formula & symmetry & system & theory & DOS near EF (about ±0.4 eV) [states/eV per atom] \\
\hline
CaF2-type CoSi2 & - & neutral point defect N_i, 48-atom supercell & PBEsol & 0.267 \\
rhombohedral Ti3NbC4 & R-3m & point defect P_C (next to 6 Ti), 1 out of 16 & PBE & 0.270 \\
CoNiSi4 & R-3m & neutral Ni-on-Si antisite (10-fold site), 24-atom cell & PBE & 0.355 \\
monoclinic Ta3Se2S2 & Cm & - & LDA & 0.465 \\
TiNbCo4 & F-43m & - & LDA & 1.404 \\
TiTaCN & R3m & - & rev-vdW-DF2 & 0.330 \\
simple cubic Ge & Pm-3m & neutral point defect Ge_i, 32-atom supercell & GFN1-xTB (tight binding) & 0.432 \\
B2 AlCo & Pm-3m & neutral point defect V_Co, 32-atom supercell & revTPSS & 0.409 \\